Relaxed structures from a DFT study of B substituting for Si at the coincidence interface of C54 TiSi2(001) with Ta-terminated WC-type TaN(0001)

They can include metastable forms and reference structures, such as a clean host or a free molecule. Learned potentials proposed many of the starting structures, and made any amorphous part.

A slab (BN57Si83Ta76Ti42), relaxed in r2SCAN with the first 59 atoms held:
259
Lattice="11.873 4.1324 0 2.3153 12.3972 0 0 0 34.83" pbc="T T F"
N 11.844 4.145 13.745
N 8.96 4.377 13.738
N 6.085 4.59 13.733
N 10.556 6.762 13.746
N 7.686 6.989 13.722
N 4.837 7.207 13.717
N 1.982 7.398 13.747
N 12.201 9.172 13.735
N 6.466 9.595 13.705
N 3.54 9.807 13.711
N 9.671 14.342 13.713
N 4.454 2.196 13.775
N 1.575 2.393 13.783
N 3.201 4.788 13.755
N 9.325 9.377 13.777
N 10.945 11.767 13.788
N 8.063 11.978 13.762
N 5.159 12.203 13.761
N 12.563 14.166 13.763
Ta 7.452 3.585 15.12
Ta 4.952 8.907 15.101
Ta 4.6 3.892 15.247
Ta 1.677 4.059 15.21
Ta 11.893 5.793 15.221
Ta 8.993 6.063 15.205
Ta 6.201 6.26 15.228
Ta 3.402 6.442 15.21
Ta 10.73 8.451 15.205
Ta 7.803 8.623 15.22
Ta 2.095 9.028 15.248
Ta 12.369 10.837 15.216
Ta 6.556 11.261 15.179
Ta 3.634 11.432 15.209
Ta 11.091 13.462 15.218
Ta 8.157 13.649 15.183
Ta 2.965 1.464 15.34
Ta 9.436 11.041 15.331
Ta 12.641 15.888 15.252
Si 10.111 5.504 17.448
Si 2.297 7.098 17.423
Si 11.968 9.564 17.449
Si 7.32 9.838 17.435
Si 5.025 10.939 17.399
Si 9.688 13.972 17.405
Si 5.088 2.686 17.46
Si 5.08 5.472 17.479
Si 7.348 7.04 17.46
Si 12.4 7.008 17.458
Ti 7.539 4.386 17.619
Ti 4.884 8.118 17.614
Si 2.646 9.87 17.597
Si 12.076 15.005 17.581
Ti 2.792 4.176 17.679
Ti 9.619 8.371 17.657
Ti 11.904 12.332 17.666
Ti 2.766 12.532 17.655
Ti 7.364 12.45 17.655
Si 2.771 1.491 17.88
Si 9.625 11.016 17.877
B 9.545 12.705 5.14
Ta 2.965 1.472 6.514
Ta 7.473 3.68 6.498
Ta 4.582 3.864 6.511
Ta 1.714 4.075 6.514
Ta 11.965 5.819 6.498
Ta 9.085 6.044 6.508
Ta 6.204 6.256 6.501
Ta 3.326 6.467 6.504
Ta 10.701 8.422 6.511
Ta 7.818 8.639 6.508
Ta 4.936 8.862 6.5
Ta 2.066 9.083 6.509
Ta 12.348 10.799 6.503
Ta 9.432 10.993 6.492
Ta 6.521 11.241 6.5
Ta 3.668 11.469 6.51
Ta 11.092 13.45 6.489
Ta 8.13 13.674 6.491
Ta 12.673 15.828 6.509
N 4.449 2.207 7.985
N 1.591 2.408 7.985
N 11.847 4.154 7.981
N 8.969 4.376 7.975
N 6.089 4.591 7.975
N 3.209 4.801 7.985
N 10.587 6.763 7.981
N 7.703 6.982 7.979
N 4.822 7.195 7.973
N 1.946 7.408 7.977
N 12.207 9.15 7.981
N 9.319 9.347 7.982
N 6.433 9.589 7.973
N 3.554 9.805 7.98
N 10.938 11.76 7.961
N 8.05 11.979 7.96
N 5.166 12.196 7.979
N 12.572 14.167 7.981
N 9.669 14.376 7.958
Ta 2.97 1.467 9.414
Ta 7.468 3.64 9.395
Ta 4.587 3.86 9.408
Ta 1.707 4.076 9.411
Ta 11.964 5.819 9.406
Ta 9.084 6.037 9.402
Ta 6.204 6.254 9.398
Ta 3.323 6.468 9.403
Ta 10.702 8.428 9.408
Ta 7.819 8.648 9.402
Ta 4.937 8.864 9.395
Ta 2.058 9.079 9.405
Ta 12.314 10.821 9.404
Ta 9.436 11.04 9.402
Ta 6.555 11.259 9.4
Ta 3.671 11.475 9.405
Ta 11.05 13.429 9.397
Ta 8.169 13.647 9.398
Ta 12.664 15.825 9.406
N 4.823 7.195 10.847
N 6.441 9.593 10.847
N 9.668 14.367 10.849
N 4.467 2.191 10.865
N 1.59 2.408 10.869
N 11.845 4.152 10.86
N 8.967 4.368 10.852
N 6.086 4.583 10.853
N 3.205 4.799 10.861
N 10.582 6.763 10.859
N 7.703 6.981 10.852
N 1.943 7.412 10.858
N 12.2 9.154 10.862
N 9.322 9.377 10.859
N 3.554 9.807 10.85
N 10.933 11.762 10.859
N 8.058 11.981 10.855
N 5.171 12.203 10.863
N 12.55 14.154 10.858
Ta 2.966 1.468 12.335
Ta 7.467 3.639 12.291
Ta 4.583 3.855 12.314
Ta 1.704 4.075 12.318
Ta 11.957 5.819 12.316
Ta 9.082 6.037 12.304
Ta 6.201 6.252 12.296
Ta 3.327 6.464 12.305
Ta 10.699 8.434 12.313
Ta 7.825 8.655 12.3
Ta 4.942 8.866 12.283
Ta 2.058 9.081 12.309
Ta 12.321 10.821 12.313
Ta 9.443 11.04 12.329
Ta 6.557 11.261 12.302
Ta 3.67 11.477 12.305
Ta 11.053 13.424 12.309
Ta 8.168 13.643 12.305
Ta 12.662 15.82 12.312
Ti 3.793 6.253 19.622
Ti 8.613 6.256 19.617
Si 8.685 3.512 19.702
Si 6.183 4.849 19.686
Si 10.971 4.839 19.723
Si 1.406 4.875 19.693
Si 10.999 7.622 19.679
Si 6.23 7.661 19.697
Si 3.727 8.992 19.708
Ti 6.155 10.378 19.699
Si 13.294 11.804 19.723
Ti 8.564 14.521 19.711
Ti 1.461 2.144 19.802
Si 3.915 3.478 19.781
Si 8.488 9.025 19.774
Ti 10.945 10.354 19.797
Si 3.854 11.779 19.795
Si 8.53 11.792 19.83
Si 6.191 13.106 19.834
Si 10.865 13.121 19.8
Ti 13.298 14.519 19.778
Si 3.783 4.882 21.841
Si 8.552 4.879 21.827
Ti 6.196 6.248 21.84
Si 3.843 7.631 21.837
Si 8.609 7.624 21.84
Si 1.45 0.724 21.899
Ti 3.852 2.129 21.92
Si 1.505 3.543 21.9
Si 6.273 3.529 21.856
Ti 1.432 6.25 21.859
Ti 10.971 6.252 21.869
Si 6.121 8.974 21.857
Si 10.898 8.957 21.892
Ti 3.795 10.364 21.885
Ti 8.547 10.372 21.915
Si 6.2 11.741 21.903
Si 10.947 11.777 21.89
Si 13.275 13.12 21.884
Si 8.52 13.153 21.905
Ti 10.922 14.544 21.876
Si 13.325 15.908 21.89
Si 0.31 1.433 24.024
Si 2.603 2.801 24.034
Si 7.371 2.796 24.002
Ti 5.018 4.187 23.973
Ti 9.775 4.196 23.991
Si 2.662 5.569 24.004
Si 7.424 5.566 23.976
Si 4.969 6.932 23.971
Si 9.724 6.931 23.996
Ti 2.628 8.322 24.01
Ti 7.375 8.316 23.982
Ti 12.129 8.31 24.011
Si 5.03 9.728 24.023
Si 9.786 9.688 24.019
Si 2.583 11.079 24.017
Si 7.337 11.071 24.022
Si 12.096 11.058 23.979
Ti 9.742 12.45 24.012
Ti 4.982 12.456 24.009
Si 7.385 13.83 24.02
Si 12.144 13.848 23.98
Si 5.064 2.8 26.098
Si 5.012 5.571 26.099
Si 9.808 5.55 26.134
Si 2.555 6.926 26.128
Si 7.334 6.928 26.11
Si 12.126 6.939 26.134
Si 7.329 9.726 26.121
Si 12.112 9.724 26.117
Si 9.698 11.05 26.138
Si 4.93 11.079 26.146
Ti 12.117 12.447 26.097
Si 9.798 13.82 26.148
Si 12.112 15.181 26.115
Si 2.697 1.407 26.181
Ti 2.641 4.184 26.201
Ti 7.409 4.188 26.166
Ti 4.975 8.285 26.151
Ti 9.716 8.312 26.193
Si 2.68 9.732 26.183
Ti 2.624 12.454 26.196
Ti 7.377 12.466 26.175
Ti 1.466 2.165 28.244
Si 3.998 3.264 28.213
Si 8.733 3.459 28.22
Si 1.253 4.927 28.237
Si 6.019 4.917 28.226
Ti 3.747 6.204 28.218
Ti 8.57 6.262 28.216
Si 6.264 7.539 28.249
Si 11.054 7.567 28.241
Ti 6.051 10.381 28.237
Ti 8.609 14.528 28.239
Si 10.862 4.91 28.257
Si 1.448 7.672 28.263
Si 3.713 8.992 28.319
Si 8.332 9.117 28.259
Ti 10.897 10.366 28.276
Si 8.691 11.788 28.255
Si 5.955 13.039 28.291
Si 10.993 13.102 28.283
Ti 13.298 14.507 28.268
